* gaseous Ir(C2H4)(CO)⁺, cation of: carbonyl(ethylene)iridium: ωB97M-V//ωB97X-D3(BJ) GS spin multiplicity 1
* decomposition of adsorbed CHCHCC to adsorbed C2H2 and adsorbed C2 on the Mo(111) surface: rev-vdW-DF2 (remark: not checked against measurements) energy change of the surface reaction, each species adsorbed on its own -0.66 eV
* SF6 on a Si(100)-(2×1) slab whose dimer atoms each carry one F, molecularly adsorbed at 0.85 per nm²: r2SCAN+rVV10 (remark: at best metastable, as a reacted form is lower in r2SCAN+rVV10) d_min(F_ads···F_surf), nonbonded 2.86 angstrom, largest Δd(S-F) on adsorption 0.018 angstrom
* (101) face of alpha-cristobalite SiO2 carrying 4.9 hydroxyls per square nanometre as single silanols, C atom (in C12H15HfO; bonded to 3 C and Hf; one of 2 alike) of the adsorbed product of the step O-Hf(MeCp)2(OMe)* + H2O → O-Hf(MeCp)2(OH)* + MeOH (earlier: Hf(MeCp)2Me(OMe) binds at O-H and loses Me as CH4), areal coverage of 0.61 per square nanometer: r2SCAN+rVV10 (remark: the product may have lower forms) C-C bond length (min) 1.41 angstrom, length of the longest carbon–carbon bond 1.49 angstrom, d(C–Hf) 2.57 angstrom, vertical distance above the highest heavy atom of the adsorbate-free surface 2.5 angstrom
* Ru(0001) with 1 ML of H in fcc sites, adsorbed atomic S, areal coverage of 0.99 per square nanometer: r2SCAN on r2SCAN+rVV10 geometries Φ (with adsorbate) 4.99 eV
* V_O defect in amorphous In-Ga-Zn oxide, In/Ga/Zn = 4/1/1, averaged over 3 sites with 2 In and 1 Ga around the O site: HSE06 (remark: a learned potential made the glass; probably too shallow; leaves out levels buried in the valence band; some of its traps are shallow in r2SCAN, and may ionise in a larger cell) occupied Kohn–Sham defect level relative to the CBM, q = 0 -1.13 eV
* cubic CdTe (space group F-43m, no. 216), Shockley partial with its Burgers vector at 90° to the dislocation line, Burgers vector 1/6⟨112⟩, line along ⟨110⟩, glide plane (111), core structure: glide set, unreconstructed, dipole array with cores 22 Å apart: r2SCAN (remark: not checked against measurements) minimum relative change in atomic Voronoi volume at the Te core, relative to bulk -3.2 %, max. ΔV/V_bulk of the atomic Voronoi cells at the Te core 4.0 %
* HBr adsorbed on bare bixbyite Y2O3(111), coverage 0.52 per nm², intact: r2SCAN+rVV10 (remark: at best metastable, as a reacted form is lower in r2SCAN+rVV10) deformation energy of the surface 0.02 eV, E_def(adsorbate) 0.00 eV, interaction energy between the deformed adsorbate and the deformed surface -0.54 eV, non-local van der Waals contribution to the adsorption energy -0.16 eV, change in zero-point vibrational energy on adsorption 0.04 eV, harmonic wavenumber of the highest-frequency adsorbate mode 2525 cm^-1
* bixbyite In2O3 (space group Ia-3), C on O's site next to N on O's site, charge +3, C1 symmetry, local vibrational mode: the highest of 7, shared by the defect's C and N: r2SCAN (remark: its lab check passed, but had no case like this) harm. freq. 1522 cm^-1, harmonic LVM frequency (defect nitrogen as ¹⁵N instead of ¹⁴N) 1506 cm^-1, vibrational frequency in the harmonic approximation with the defect's C labelled as ¹³C rather than ¹²C 1482 cm^-1
* gas-phase reaction WBr6 + H2O → WBr5(OH) + HBr: ωB97M-V//PBE0-D3(BJ) (remark: not checked against measurements) molar enthalpy of reaction, Δ_rH_m, at 298 K -19.2 kJ mol⁻¹, Gibbs energy change on reaction at 298 K and 1 bar -26 kJ mol⁻¹, Gibbs energy change on reaction at 500 K and 1 bar -32 kJ mol⁻¹, Gibbs energy change on reaction at 700 K and 1 bar -38 kJ mol⁻¹
* single Cu adatom at an Ni-substituted A-type step of Cu(111), with every second edge atom replaced by Ni: transition-state theory on RPBE with r2SCAN+rVV10's prefactor (remark: the same calculation in r2SCAN+rVV10 missed its lab check on barriers; the added element's arrangement is assumed; the prefactor is assumed, and may be tenfold off) step-down rate per path via exchange with a step-edge atom at 25 °C 59000 s⁻¹, step-down rate per path via exchange with a step-edge atom at 100 °C 1.9e+06 s⁻¹, step-down rate per path via exchange with a step-edge atom at 250 °C 1e+08 s⁻¹, step-down rate per path via exchange with a step-edge atom at 400 °C 9.1e+08 s⁻¹
* β-Si3N4(0001) with NH2 and NH coverages of 6.0 and 6.0 nm⁻², band of the antisymmetric C-H stretch of CH3 bonded to N (the 3rd highest in wavenumber of 3 such; 4 modes per cell) at the reacting site after the step N-H* + HfCp(NMe2)3 → N-Hf(C5H5)(NMe2)2* + HNMe2, 1.5 nm² supercell: r2SCAN+rVV10 (remark: the product may have lower forms) average bond length for the stretching mode 1.102 angstrom, axial component of the bond's Cartesian interatomic force constant 27.1 eV/Å²
* Cu2O(100) model of the Cu native oxide, with 5.6 bridging OH sites per nm², bis(acetylacetonato)dicarbonylruthenium adsorbed, 1.43 nm² surface unit cell: transition-state theory on r2SCAN+rVV10 (remark: not checked against measurements) k_B T² d ln k_des/dT for molecular desorption at 250 °C 1.03 eV, log10(ν_des / s⁻¹) for desorption of the intact molecule at 250 °C 19.2, log10 of the rate coefficient for molecular desorption in s⁻¹ at 150 °C 6.9, log10 of the rate coefficient for molecular desorption in s⁻¹ at 250 °C 9.2, log10 of the rate coefficient for molecular desorption in s⁻¹ at 350 °C 10.8, log10 of the rate coefficient for molecular desorption in s⁻¹ at 450 °C 12.0
* phosphosilicate glass with one P to eight Si (modelled as Si32P4O74), reaction P=O + HF → P(F)-OH of one molecule with one P=O bond, at one 1.46 Å bond picked for a low transition state, with the attacked P bonded to 4 O, and the double bond's O to 1 P: transition-state theory on r2SCAN+rVV10 (remark: not checked against measurements; the glass is a bond-switching model; other bonds change too; the highest of 2 saddles; rough, as the saddle's unstable mode wasn't resolved; no tunnelling or back reaction) log10(A/s⁻¹) at 900 °C (ZPE term included in A) 12.2
* Y-doped wurtzite AlN with Y on 16.7% of cation sites, filling adjacent (0001) planes one after another, no applied stress, Al40Y8N48 supercell, polarization reversed uniformly by way of the layered hexagonal phase: r2SCAN (remark: not checked against measurements) polarization switching barrier 247.0 meV per formula unit, energy difference between the reversed and initial states at fixed dopant positions -0.1 meV per formula unit
* loss of one H atom from adsorbed Ti(C6H6)(NH3) to the N/Ti-terminated TiN(100) surface, leaving Ti(C6H6)(NH2)* and H*: harmonic transition-state theory on r2SCAN+rVV10//rev-vdW-DF2 (remark: the same calculation in rev-vdW-DF2 missed its lab check on barriers) log10 of the forward rate constant in s⁻¹ at 200 °C 9.7, log10 of the forward rate constant in s⁻¹ at 300 °C 10.2, log10 of the forward rate constant in s⁻¹ at 400 °C 10.6, log10 of the reverse rate coefficient in s⁻¹ per surface site at 300 °C, for unit coverages of the reacting species 2.6
* Ga2O3 in the amorphous phase, Ga atom (with a share of the trapped electrons; neighbours O at 1.88, 1.90 and 1.91 Å; nearest metal Ga at 2.49 Å; 3.48 Å from the defect) at interstitial H (charge -1; as a hydroxyl; nearest metals Ga at 2.6 Å, Ga at 2.6 Å, Ga at 2.8 Å, Ga at 2.8 Å and Ga at 2.9 Å): HSE06 on r2SCAN geometries (remark: such values missed their lab check; a learned potential made the glass; metals trap two of the electrons, and in HSE06 such forms are almost never as stable as charge +1) NQCC C_Q for Ga-71 -26.3 MHz, asymmetry parameter η of the electric field gradient tensor 0.51
* cubic Sc2O3 (space group Ia-3, no. 206), point defect Na_i, using elemental reference phases for the atomic chemical potentials: rev-vdW-DF2 with HSE06 band edges (remark: a lower state may be missing; not checked against measurements) defect formation energy at mid-gap 1.17 eV, defect charge state q (E_F at midgap) 1 e
* bare W(110), surface W atom (bonded to 10 W, and to Si and Cl of the adsorbate; 0.1 Å above the adsorbate-free surface's top heavy atom; one of 2 alike) beside reacted SiHCl3 (split into Cl2HSi (on W) and Cl (on W)), coverage 0.88 per nm²: RPBE ΔSCF on r2SCAN+rVV10 geometries (remark: its lab check passed, but had no case like this; other products may be lower) BE(W 4f7/2) relative to the Fermi edge with single-line experimental calibration 31.21 eV, ΔBE(W 4f7/2) vs. the substrate peak -0.18 eV
* cubic Rh (space group Fm-3m, no. 225), isolated [111] wire in vacuum, 0.8 nm in diameter,, 24-atom repeat unit: PBEsol on rescaled r2SCAN geometries g(E_F), electronic density of states per atom at the Fermi level 1.75 states/(eV atom)
* loss of one H atom from adsorbed CH3CHCH2N(CH3)CH3 to the Ni/Si-terminated NiSi(111) surface, leaving CH3CCH2N(CH3)CH3* and H*: rev-vdW-DF2 (remark: not checked against measurements) energy change of the surface reaction, each species adsorbed on its own -0.12 eV
* amorphous InGaZnO4 (cooled at 270 K/ps), Zn atom (bonded to 4 O and 1 H; to 5 O without the defect; 1.70 Å from the defect) at an O vacancy holding two H (charge +2; as one H on metal and a hydroxyl; the missing O was bonded to 2 In and 2 Zn; nearest metals Zn at 1.7 Å, Zn at 1.9 Å, In at 2.9 Å, In at 3.4 Å and Ga at 3.5 Å): r2SCAN (remark: such values missed their lab check; a learned potential made the glass; includes a lasting rearrangement of the glass) zinc-67 quadrupolar coupling C_Q -13.6 MHz, asymmetry parameter η of the electric field gradient tensor 0.86
* Si4O5N2 glass, one triplet O2 molecule, at one cell's bottleneck, in a ring of 7 Si, 2 N and 5 O atoms, centred 2.02 Å from the nearest atom of the undisturbed glass, closest contact O to N 2.32 Å, at the transition state: r2SCAN+rVV10 (remark: a learned potential made the glass; the search can miss sites where the gas takes an electron or reacts) net charge of the molecule from Bader analysis -0.14 e, ratio of the molecule's spin magnetic moment to its gas-phase value 0.93, bond length of the molecule 1.231 angstrom, largest shift in position of a host atom 0.54 angstrom, energy cost of deforming the glass 0.78 eV
* Ru6 cluster adsorbed on monolayer MoSe2, lowest-energy isomer identified, without surface reaction: HSE06+D3(BJ)//r2SCAN+rVV10 (remark: the same calculation in r2SCAN+rVV10 missed its lab check; its magnetic state differs between methods) binding energy per atom relative to isolated adatoms (positive = bound) 1.11 eV, per-atom atomization energy of the supported cluster, to free atoms and the bare surface 3.49 eV
* the reaction cyclo[CH(SiH2)CHCHCHCH]* → (Cp)* + SiH2* on Si-terminated C49-TiSi2(021) (axes a < c < b): harmonic transition-state theory on rev-vdW-DF2 (remark: this method missed its lab check on barriers) log10 of the forward rate constant in s⁻¹ at 200 °C 7.8, log10 of the forward rate constant in s⁻¹ at 300 °C 9.1, log10 of the forward rate constant in s⁻¹ at 400 °C 10.0, log10 of the reverse rate coefficient in s⁻¹ per surface site at 300 °C, for unit coverages of the reacting species 8.0
* cubic AlP (space group F-43m, no. 216), substitutional C on the Al site at the (111) intrinsic stacking fault, q = +1, with respect to the same defect in the bulk on the polar fault's low-energy side: r2SCAN (VASP) (remark: not checked against measurements; uncertain by about 0.005 eV from the potential step across the fault) segregation energy in a hexagonally stacked layer 0.4 Å from the fault centre towards the cation face 0.052 eV, site energy E_site in hexagonal (ABA) stacking at a distance of 2.8 Å from the central plane of the fault in the anion-face direction 0.124 eV, site energy ΔE in a cubic stacking environment, 3.6 Å from the centre of the planar defect towards the cation-terminated face -0.021 eV, site energy at 5.9 Å from the fault center toward the anion face (cubic stacking) 0.084 eV, site energy ΔE in a cubic stacking environment, 9.9 Å from the centre of the planar defect towards the cation-terminated face 0.000 eV
* HF-induced splitting of Ge(OH)2F-SiH3 (SiGe model cluster) at its Ge–Si bond under aqueous conditions, 3 additional explicit H₂O, etchant at 1 mol L⁻¹, alternative pathway (direct, no adduct) rather than the lowest found: ωB97M-V/C-PCM//B3LYP-D4 (remark: this method missed its lab check; ωB97M-V's barriers for Ge and SiGe are far above those from measured etch rates) Gibbs free energy of activation ΔG‡ at 25 °C for the greatest climb from the reactants or any previously reached minimum 201.2 kJ mol⁻¹
* hydroxylated (0001) surface of wurtzite ZnO with 5.6 nm⁻² bridging OH, after Cl-for-OH exchange of 0.9 nm⁻², reaction OH(surface) + 1/2 Cl2(g) → Cl(surface) + 1/2 O2(g) + 1/2 H2(g), surface unit cell of 1.08 nm²: rev-vdW-DF2//r2SCAN+rVV10 (remark: not checked against measurements; a rebuilt layer, which a real surface needn't reach; the polar slab has an unscreened field) mean differential reaction energy over the range from zero to this coverage 0.44 eV
* cluster of 3 Ta atoms on freestanding single-layer MoS2 with one S vacancy per 16 top-layer S sites, lowest-energy isomer identified, without surface reaction: PBEsol (remark: the same calculation in r2SCAN+rVV10 missed its lab check; each separated part has a vacancy of its own; rests on an intact structure that is metastable against reacting with the surface; the flat form isn't level) binding energy per atom relative to isolated adatoms (positive = bound) -0.30 eV
* WOCl4(C2H4)⁻(g) → WCl4(C2H4)⁻(g) + O(g): ωB97M-V//ωB97X-D3(BJ) (remark: not checked against measurements) dissociation energy at 0 K 6.07 eV
* one Mo atom on free-standing monolayer 1T-PtSe2 with one Se vacancy in the upper face: RPBE on r2SCAN+rVV10 geometries (remark: the same calculation in r2SCAN+rVV10 missed its lab check; a lower state that displaces an atom of the sheet isn't counted) E_ads at the most favorable site, referenced to the isolated atom, positive for binding 3.31 eV, energy of the most strongly bound site measured from the adatom state on the pristine sheet -2.15 eV
* wz-ZnO with a cation-site Mg concentration of 50%, uniform switching path through layered-hexagonal, (0001) film, ε_biax = +1%, one quasirandom Zn24Mg24O48 cell: PBEsol half the switched polarization along c 75.9 μC cm⁻²